RPBE on rescaled r²SCAN geometries run on TiSi2 [Fddd], freestanding 0.62 nm thick membrane with (010) surface orientation, made, a the smallest lattice constant and c the largest, thickness 9 atomic layers, Si outermost on each face with the cut 0.72 Å above the next Ti layer, ordered one-sided adsorption of 4.9 O atoms per square nanometer on top finished: Fermi-level DOS normalized per conductor atom = 0.403 states/(eV atom)